Within r2SCAN, diopside (calcium magnesium disilicate) is found to have a theoretical minimum direct band gap of 5.96 eV. Within HSE06, ZrGeO3 (R-3) is found to have a theoretical minimum direct band gap of 3.70 eV. rhombohedral Si2C3H6 (R-3c, rhombohedral) was studied in HSE06, where its theoretical minimum direct band gap equals 4.77 eV. orthorhombic RbTaNb2O8 (Cmc21, orthorhombic) was studied in HSE06, where its theoretical minimum direct band gap equals 4.42 eV. Within r²SCAN+U, NiAl4GeO9 (P-1) is found to have a theoretical minimum direct band gap of 4.17 eV and a theoretical SOC-corrected band gap of 4.09 eV. Within r2SCAN, orthorhombic ordered Na1.5Li0.5O (Ibam, orthorhombic) is found to have a theoretical minimum direct band gap of 3.08 eV. monoclinic Li11Mg2Ga5Al6O24 (C2/m, monoclinic) was studied in r2SCAN, where its theoretical minimum direct band gap equals 5.73 eV. Within HSEsol, PbIn32Sn8S31 (P1) is found to have a theoretical minimum direct band gap of 1.06 eV, a theoretical SOC-corrected band gap of 1.05 eV, a density of 5.10 g/cm^3 and a signed distance to the hull of all other phases (positive above) of 24 meV/atom. Within HSE06, wurtzite-derived zinc titanium nitride is found to have a theoretical minimum direct band gap of 4.05 eV, a density of 4.89 g/cm^3 and a signed distance to the hull of all other phases (positive above) of -30 meV/atom. orthorhombic Cd2TaNbO7 (Imma, orthorhombic) was studied in HSE06, where its theoretical minimum direct band gap equals 4.04 eV. Within HSE06, tetragonal Th9O10Te8 (I4/mmm, tetragonal) is found to have a theoretical minimum direct band gap of 0.94 eV. Within HSE06, Ca5Ge2Po2 (Cmce) is found to have a theoretical minimum direct band gap of 1.55 eV and a theoretical SOC-corrected band gap of 1.39 eV. Bi2O5 (C2/c) was studied in HSE06, where its theoretical minimum direct band gap equals 0.64 eV, its theoretical SOC-corrected band gap equals 0.63 eV, its density equals 8.87 g/cm^3 and its signed distance to the hull of all other phases (positive above) equals 280 meV/atom. WO(CO4) (P4/n) (no spin) was studied in r²SCAN+U+rVV10, where its theoretical minimum direct band gap equals 3.56 eV. Within HSE06, tetragonal LuNpO4 (I41/amd, tetragonal) is found to have a theoretical minimum direct band gap of 2.68 eV, a density of 10.84 g/cm^3 and a signed distance to the hull of all other phases (positive above) of 63 meV/atom. tetragonal Lu2Zr5O13 (I-4m2, tetragonal) was studied in HSE06, where its theoretical minimum direct band gap equals 4.47 eV.